Simulation summary

Crystal & System & Method & Remark & Result \\
\hline
isolated HfO2(010) slab of 4 cation layers cleaved from the bulk polar orthorhombic Pmn21 phase & indices in the a, b, c = 3.4, 5.1, 3.8 Å setting, adsorbate-free & r2SCAN+rVV10 & not checked against measurements & cation interlayer distance d_1,2, counted from the surface and averaged over the two sides of the slab 2.463 Å; cation interlayer distance d_2,3, counted from the surface and averaged over the two sides of the slab 2.713 Å \\
freestanding (101)-oriented ZrO2 thin film 6 cation layers thick, cut from the ferroelectric orthorhombic Pca2_1 phase & c-axis polarization, per 37 Å² cell: 1 extra OH⁻ on the positive side, 1 extra H⁺ on the negative side & r2SCAN+rVV10 & not checked against measurements & cation layer 1–2 spacing (numbering from the +P face) 1.654 Å; cation layer 2–3 spacing (numbering from the +P face) 1.860 Å; cation layer 3–4 spacing (numbering from the +P face) 1.810 Å; cation layer 4–5 spacing (numbering from the +P face) 1.919 Å; cation layer 5–6 spacing (numbering from the +P face) 1.632 Å \\
a free-standing (112) film of 7 cation layers cut from tetragonal (P42/nmc) Hf0.5Zr0.5O2 & indexed on a 3.6 × 3.6 × 5.2 Å cell, Hf and Zr in alternate planes, bare & r2SCAN+rVV10 & not checked against measurements; the film left that phase as it relaxed, and what it became depends on the search & cation interlayer distance d_1,2, counted from the surface and averaged over the two sides of the slab 1.466 Å; cation interlayer distance d_2,3, counted from the surface and averaged over the two sides of the slab 2.095 Å; cation interlayer distance d_3,4, counted from the surface and averaged over the two sides of the slab 1.761 Å \\